compound & space group & method & remark & mixing enthalpy with respect to R3 SrS₂O₆ and R3 SrTe₂O₆ [meV atom⁻¹] \\
\hline
rhombohedral SrTeSO₆ & No. 146 & rVV10 & doubtful: the cell and its end members may not have kept one structure & 225.8 \\